DFT results

Crystal; System; Functional; Remark; Zr 3d5/2 core ionization energy (relative to the vacuum level of the surface with no adsorbate, calibrated using one experimental peak) [eV]
hydroxylated monoclinic ZrO2(-111), with 4.5 bridging OH per nm²; "surface Zr atom (bonded to 6 O, and to O and C of the adsorbate; 1.3 Å below the adsorbate-free surface's top heavy atom) beside intact adsorbed CO2, coverage 0.75 per nm²"; PBEsol ΔSCF on r2SCAN+rVV10 geometries; "its lab check passed, but had no case like this; its calibration, in a metal, may not carry over; a bond of the surface opens; less sure for a transition metal in a compound"; 186.16